Computed values

orthorhombic InGaN2(010) [wurtzite (10-10)] with a tetragonal MoSi2(001) overlayer | r2SCAN+rVV10 | d_min (film–substrate): 1.73 Å | interface dipole potential step ΔV: 0.70 eV
monoclinic HfZrO4(001) [ferroelectric hafnia (100)] with a monoclinic NbSe3(001) overlayer | r2SCAN+rVV10 | d_min (film–substrate): 2.65 Å | interface dipole potential step ΔV: -0.70 eV
hexagonal BaAgP(0001) with a cubic HfRu(111) overlayer | r2SCAN+rVV10 | d_min (film–substrate): 2.44 Å | interface dipole potential step ΔV: 2.79 eV
trigonal GeO2(10-11) with a bixbyite Lu2O3(100) overlayer | r2SCAN+rVV10 | d_min (film–substrate): 1.70 Å
SiO2(101) [P41212] with a face-centered cubic Rh(111) overlayer | r2SCAN+rVV10 | d_min (film–substrate): 2.08 Å | interface dipole potential step ΔV: -2.38 eV
tetragonal AlGaAs2(112) [zincblende (110)] with a trigonal NiTe2(0001) overlayer | r2SCAN+rVV10 | d_min (film–substrate): 2.71 Å | interface dipole potential step ΔV: 0.02 eV
tetragonal InGaAs2(100) [zincblende (110)] with a cubic TaN(100) overlayer | r2SCAN+rVV10 | d_min (film–substrate): 2.69 Å | interface dipole potential step ΔV: -1.68 eV
P6/mmm YSi2(10-10) on Ama2 Sr2GeSe4(010) | r2SCAN+rVV10 | d_min (film–substrate): 2.67 Å | interface dipole potential step ΔV: 0.93 eV
chalcopyrite CaGeN2(001) with an orthorhombic Pd3Te2(010) overlayer | r2SCAN+rVV10 | d_min (film–substrate): 2.08 Å | interface dipole potential step ΔV: 0.71 eV
rhombohedral GeTe(11-20) with a cubic LaZn(110) overlayer | r2SCAN+rVV10 | d_min (film–substrate): 2.47 Å | interface dipole potential step ΔV: -1.15 eV
trigonal BiPO4(10-10) with a t-HfO2(101) overlayer | r2SCAN+rVV10 | d_min (film–substrate): 2.04 Å
cubic Y2O3(110) with a face-centered cubic Pb(110) overlayer | r2SCAN+rVV10 | d_min (film–substrate): 2.33 Å | interface dipole potential step ΔV: 1.56 eV